* La₃₂SiN₃₁ (Pm3̄m): r2SCAN meta-GGA total magnetic moment per atom 0.00 μB per atom
* intermetallic SrYPd₂ (P4/mmm): r2SCAN meta-GGA total magnetic moment per atom 0.00 μB per atom
* molybdenum zinc nitride (Mo₃Zn₃N) (Fd3̄m): r2SCAN meta-GGA total magnetic moment per atom 0.00 μB per atom
* magnesium zinc tin oxide (MgZnSnO₄) (Imma): r²SCAN+rVV10 total magnetic moment per atom 0.00 μB per atom
* stillwellite-type BaBAsO₅: r²SCAN+rVV10 total magnetic moment per atom 0.00 μB per atom
* dysprosium cobalt silicide (Dy₂CoSi₂) (C2/m): r2SCAN meta-GGA (remark: 4f moments left out; the magnetic order is undecided) total magnetic moment per atom 0.04 μB per atom
* lead cadmium selenide (Pb₃CdSe₄) (R3̄m): r2SCAN meta-GGA total magnetic moment per atom 0.00 μB per atom
* Ti2Pt (I4/mmm): r2SCAN meta-GGA total magnetic moment per atom 0.00 μB per atom
* HgCsBr₂Cl (P4/mmm): r2SCAN meta-GGA total magnetic moment per atom 0.00 μB per atom
* MgPd (P4/mmm): revTPSS total magnetic moment per atom 0.00 μB per atom
* scandium indium oxide (Sc₃InO₂) (Pmmn): r2SCAN meta-GGA total magnetic moment per atom 0.00 μB per atom
* Ga4SnSb2Se (I-42m): HSEsol total magnetic moment per atom 0.00 μB per atom
* tungsten beryllium boride (W₂BeB) (Amm2): r2SCAN meta-GGA total magnetic moment per atom 0.00 μB per atom
* orthorhombic nickel monosilicide (Pnma): revTPSS total magnetic moment per atom 0.00 μB per atom
* Ca3ReO6 (P21/c): r2SCAN meta-GGA (remark: the magnetic order is undecided) total magnetic moment per atom 0.00 μB per atom
* intermetallic SrPdIn₄ (Cmcm): r²SCAN+rVV10 total magnetic moment per atom 0.00 μB per atom
* silver scandium chloride (Ag₃ScCl₆) (R3̄): r2SCAN meta-GGA total magnetic moment per atom 0.00 μB per atom
* Cr2SiO4 (Fddd): r2SCAN meta-GGA total magnetic moment per atom 0.00 μB per atom
* Tl16Hg7MoTe16 (Cm): r²SCAN+rVV10 total magnetic moment per atom 0.00 μB per atom
* zirconium titanium molybdenum carbide (Zr₂₇Ti₂₆MoC₅₄) (P1̄): r2SCAN meta-GGA total magnetic moment per atom 0.00 μB per atom
* intermetallic Nb₃Pd (Pm3̄n): r2SCAN meta-GGA total magnetic moment per atom 0.00 μB per atom
* ordered Ga₀.₂₅Al₀.₇₅ (Pm3̄m): r2SCAN meta-GGA total magnetic moment per atom 0.00 μB per atom
* niobium palladium telluride (NbPdTe₂) (P2₁/c): r²SCAN+rVV10 total magnetic moment per atom 0.00 μB per atom
* KBaPS4 (Pnma): r²SCAN+rVV10 total magnetic moment per atom 0.00 μB per atom
* hafnium nitride (Hf₃N) (R3̄c): r2SCAN meta-GGA total magnetic moment per atom 0.00 μB per atom
* lithium manganese oxide (Li₂Mn₃O₇) (P1̄): r²SCAN+U (remark: the magnetic order is undecided) total magnetic moment per atom 0.75 μB per atom
* lanthanum niobium antimonide (La₃NbSb₅) (P6₃/mcm): r²SCAN+rVV10 total magnetic moment per atom 0.00 μB per atom
* Li2In2GeSe6 (Cc): r²SCAN+rVV10 total magnetic moment per atom 0.00 μB per atom
* barium chromium oxide (Ba₂CrO₅) (C2/m): r2SCAN meta-GGA total magnetic moment per atom 0.00 μB per atom
* yttrium hafnium nitride (Y₅Hf₃N₈) (R3̄m): r2SCAN meta-GGA total magnetic moment per atom 0.00 μB per atom
* beta-cadmium diphosphide (P4₃2₁2): r2SCAN meta-GGA total magnetic moment per atom 0.00 μB per atom
* molybdenum nickel phosphide (MoNiP₈) (P3̄1c): r2SCAN meta-GGA total magnetic moment per atom 0.00 μB per atom